Simulation summary

Task: estimate the r2SCAN result for Sc3Al (Pm-3m, no. 221).
Answer: density 3.100 g/cm³, mean distance to the nearest neighbour 3.130 Å, lattice constant a 4.426 Å and mean distance from the Al site to its 12 nearest neighbours 3.130 Å

Task: estimate the r2SCAN result for Cu2Pt3 (P-3m1, no. 164).
Answer: density 15.86 g/cm³, mean distance to the nearest neighbour 2.499 Å, lattice constant a 4.122 Å, lattice constant c 5.069 Å and mean distance from the Pt site to its first shell of neighbours 2.692 Å

Task: estimate the r2SCAN result for MgCdAl4O8 (F-43m, no. 216).
Answer: density 4.420 g/cm³, mean distance to the nearest neighbour 1.939 Å, lattice constant a 8.242 Å and mean distance from the Al site to its 6 nearest neighbours 1.930 Å

Q: What does r2SCAN give for BaAg2ZnSn (Imm2, no. 44)?
A: The density is 7.170 g/cm³, the mean distance to the nearest neighbour is 2.860 Å, the lattice constant a is 4.656 Å, the lattice constant b is 4.734 Å, the lattice constant c is 11.29 Å and the mean distance from the Zn site to its 5 nearest neighbours is 2.712 Å.

Task: estimate the r2SCAN result for Cu2Sn (Fm-3m, no. 225).
Answer: density 7.587 g/cm³, mean distance to the nearest neighbour 2.595 Å, lattice constant a 5.993 Å and mean distance from the Sn site to its 8 nearest neighbours 2.595 Å

Experiment gives ZrO2 (Fm-3m) a density of 5.89 g/cm³ (cubic, single crystal, synthetic gem cubic zirconia) and a = 5.065 Å (cubic).
Q: What does r2SCAN give for c-ZrO2?
A: The density is 6.209 g/cm³, the mean distance to the nearest neighbour is 2.204 Å, the lattice constant a is 5.089 Å and the mean distance from the Zr site to its 6 nearest neighbours is 2.204 Å.

In experiments on unstrained CaO (lime, cubic, Fm-3m), the density is 3.3 g/cm³.
Q: What does r2SCAN give for CaO (uniaxial strain ε = -3% along [110])?
A: The density is 3.406 g/cm³, the mean distance to the nearest neighbour is 2.379 Å, the shortest distance from Ca to its first shell of neighbours is 2.379 Å, the longest distance from Ca to its first shell of neighbours is 2.416 Å and the mean transverse strain is 0.670 %.

Q: What does r²SCAN+D3(BJ) give for HfZrTiS6 (Cm, no. 8)?
A: The density is 4.390 g/cm³, the mean distance to the nearest neighbour is 2.480 Å, the lattice constant a is 13.16 Å, the lattice constant b is 3.577 Å, the lattice constant c is 8.492 Å and the β of the conventional cell is 105.2 °.

Q: What does r2SCAN give for CaBiAlO4 (C2/m)?
A: The density is 5.018 g/cm³, the mean distance to the nearest neighbour is 1.871 Å, the lattice constant a is 11.38 Å, the lattice constant b is 5.680 Å, the β of the conventional cell is 119.7 ° and the mean distance from Al to its 3 nearest neighbours is 1.752 Å.

Task: estimate the r2SCAN result for Mg2ZrTiO6 (C2/m, no. 12).
Answer: density 4.292 g/cm³, mean distance to the nearest neighbour 1.978 Å, lattice constant a 9.158 Å, lattice constant b 5.549 Å, lattice constant c 5.163 Å and β of the conventional cell 123.2 °

Q: What does r2SCAN give for MnReGa2Si2 (Imma, no. 74)?
A: The density is 9.323 g/cm³, the mean distance to the nearest neighbour is 2.501 Å, the lattice constant a is 4.415 Å, the lattice constant b is 4.419 Å, the lattice constant c is 15.95 Å and the mean distance from Re to its 14 nearest neighbours is 2.745 Å.

Task: estimate the r2SCAN result for Cs2K2OIBr (I4mm, no. 107).
Answer: density 3.507 g/cm³, mean distance to the nearest neighbour 2.974 Å, lattice constant a 5.399 Å, lattice constant c 18.41 Å and mean distance from the K site to its 2 nearest neighbours 2.700 Å

Q: What does r2SCAN give for TiSnTeSSe2 (P1, no. 1)?
A: The density is 4.237 g/cm³, the mean distance to the nearest neighbour is 2.400 Å, the mean distance from S to its 2 nearest neighbours is 2.353 Å and the mean distance from Te to its 2 nearest neighbours is 2.690 Å.

Task: estimate the r2SCAN result for CuAlSeS (Cm).
Answer: density 4.161 g/cm³, mean distance to the nearest neighbour 2.274 Å, lattice constant a 6.647 Å, lattice constant b 11.50 Å, lattice constant c 6.313 Å and β of the conventional cell 90.06 °

Q: What does r2SCAN give for PbMg2SeTe2 (Cm, no. 8)?
A: The density is 4.692 g/cm³, the mean distance to the nearest neighbour is 2.724 Å, the lattice constant a is 15.39 Å, the lattice constant b is 4.460 Å, the lattice constant c is 6.484 Å and the β of the conventional cell is 110.2 °.

Q: What does HSE06 give for BaGa2O4 (P6322, no. 182)?
A: The density is 5.049 g/cm³, the mean distance to the nearest neighbour is 1.979 Å, the lattice constant a is 5.328 Å, the lattice constant c is 9.119 Å and the mean distance from the Ga site to its 4 nearest neighbours is 1.831 Å.